Simulation summary

Compound & Symmetry & System & Method & Remark & Result \\
\hline
cubic Ag1 Bi1 Sr1 (110) surface & F4̄3m, #216 & 10.0 Å thin film & TM & - & ionization energy 3.72 eV \\
YIrZn4 & F-43m & neutral Ir vacancy, 24-atom cell & r2SCAN+rVV10 & doubtful & total spin magnetic moment of the cell 0.978 μB \\
wurtz-kesterite Ag₂ZnSiS₄ & - & substitutional oxygen impurity at the sulfur site (site 2 of 4), substitution level 1/16 & r2SCAN meta-GGA & - & substitutional energy -1.64 eV \\
tetragonal Hf3 Pd2 Zr1 (110) surface & P4mm, #99 & 4.6 Å thin film & DFT (PBEsol) & - & near-Fermi-level density of states (DOS, window half-width ≈ 0.2 eV) 1.124 states/eV per atom \\
tetragonal N3 Sc2 Y1 & P4/nmm, #129 & - & MACE-MPA-0 (machine-learned potential) & - & K_0 182 GPa \\
hexagonal Cu1 Pt3 Y2 & P6₃/mmc, #194 & - & BEEF-vdW & - & near-Fermi-level density of states (DOS, window half-width ≈ 0.4 eV) 0.433 states/eV per atom \\
monoclinic Sb6 Sc1 Y5 & C2/m, #12 & substitutional germanium impurity at the antimony site (site 2 of 2), substitution level 1/18 & BEEF-vdW & doubtful: it includes the strain energy of another functional's geometry & substitutional energy 0.91 eV \\
orthorhombic zinc telluride & Pmmn, #59 & substitutional indium impurity at the zinc site (site 1 of 2), substitution level 1/12 & HSE06 hybrid DFT & doubtful & total spin magnetic moment of the cell 0.000 μB; largest local magnetic moment (spin contribution) 0.000 μB \\
ScHfSb & P4/nmm & W substituting for Sc, 1 in 8 & vdW-DF2 & - & near-Fermi-level density of states (DOS, window half-width ≈ 0.4 eV) 0.872 states/eV per atom \\
orthorhombic Pb2 Se3 Sr1 & Immm, #71 & - & r2SCAN meta-GGA & - & heat of formation -1.24 eV per atom \\
orthorhombic Si3 Ti2 V1 & Amm2, #38 & - & DFT (PBEsol) & - & near-Fermi-level density of states (DOS, window half-width ≈ 0.2 eV) 0.660 states/eV per atom \\
rhombohedral Ag7 Cu2 & R3̄, #148 & - & HSE06 hybrid DFT & doubtful & near-Fermi-level density of states (DOS, window half-width ≈ 0.4 eV) 0.202 states/eV per atom \\
tetragonal Co2 Ti3 & P4/mmm, #123 & - & r2SCAN+rVV10 & - & near-Fermi-level density of states (DOS, window half-width ≈ 0.2 eV) 0.744 states/eV per atom; electron spin polarization in an energy window around E_F 40.94 %; largest local magnetic moment (spin contribution) 1.377 μB \\
tetragonal H5 La2 (110) surface & I4₁/amd, #141 & 3.9 Å thin film & HSE06 hybrid DFT & doubtful: it includes the strain energy of another functional's geometry & surface energy per unit area 0.78 J/m² \\
orthorhombic Gd1 Lu1 O3 (001) surface & Pnma, #62 & 11.2 Å thin film & DFT (PBEsol) & - & average nearest-neighbor distance 2.170 Å; height difference between the highest and lowest nuclei in the film 9.897 Å; closest atom–atom distance 2.076 Å \\
Ni2GeO4 & Fd-3m & Sn substituting for Ni, 25% Sn & DFT-LDA & doubtful: the moment doesn't fit the electron count, so bands are partly filled on this k-mesh & total spin magnetic moment of the cell 4.447 μB; largest local magnetic moment (spin contribution) 1.299 μB \\
Cs3CdBr5 & I4/mcm & neutral Cs vacancy (10-fold site), 36-atom cell & HSE06 hybrid DFT & - & computed largest energy gap near the Fermi level 4.595 eV; computed energy of the lowest unoccupied state relative to the highest occupied state 0.000 eV; total spin magnetic moment of the cell 1 μB; largest local magnetic moment (spin contribution) 0.219 μB \\
hexagonal Al3 Fe1 Ti2 & P6₃/mmc, #194 & - & DFT (PBEsol) & - & heat of formation -0.37 eV per atom \\
AgCoCl3 & - & neutral Ag vacancy in a sheet, 20-atom cell & r2SCAN meta-GGA & not the ground state & total spin magnetic moment of the cell 13 μB; largest local magnetic moment (spin contribution) 2.611 μB \\
ε-InSe & P-6m2 & Na substituting for Se (site 2 of 2), 1 in 16 & r2SCAN+D3(BJ) & doubtful: the moment doesn't fit the electron count, so bands are partly filled on this k-mesh & total spin magnetic moment of the cell 0.842 μB; largest local magnetic moment (spin contribution) 0.069 μB \\
tetragonal Sc4 Zr5 (110) surface & I4/mmm, #139 & 13.5 Å thin film & r2SCAN+D3(BJ)-ATM & - & surface energy per unit area 1.36 J/m² \\
hexagonal Al2 B1 Fe6 & P6̄2m, #189 & - & MS-B86bl & doubtful: it includes the strain energy of another functional's geometry & heat of formation -0.19 eV per atom \\
tetragonal Ir1 Nb2 Rh1 & P4/mmm, #123 & - & r2SCAN+SOC & - & near-Fermi-level density of states (DOS, window half-width ≈ 0.4 eV) 0.802 states/eV per atom \\
orthorhombic Co2 Cu1 F8 Sr1 (100) surface & Cmmm, #65 & 10.2 Å thin film & DFT (PBEsol) & - & largest local magnetic moment (spin contribution) 2.719 μB \\